Cd₃ZnSeTe₃ (space group No. 160) (-1.5% (101̄0) biaxial strain) was studied in r²SCAN+D3(BJ)-ATM, where its volume equals 31.0 Å³ per atom.